Calculated properties

| Crystal | System | Theory | Remark | net Ru GPC at 300 °C [atoms/nm²] | net Ru GPC at 400 °C [atoms/nm²] |
|---|---|---|---|---|---|
| thermal ALD recipe for Ru on Ru(0001) (Ru(acac)3 dose, purge, HCHO dose, purge) | doses: 10 Pa for 2 s then 100 Pa for 10 s, with 5 s purges, acac: acetylacetonate | a mean-field microkinetic model on rev-vdW-DF2 (worse than guessing on published processes) | this model missed its lab check; the model has no sink for the precursor's carbon, so any that stays limits growth; no growth of Ru, with solid C favoured; that may be false, as this functional puts deposition too far uphill | 0.019 | 0.057 |